DFT results

Task: estimate the PBEsol result for Si: silicon with 2 O and 1 Si added, structure 8aa3a1.
Answer: energy from the start -0.43 eV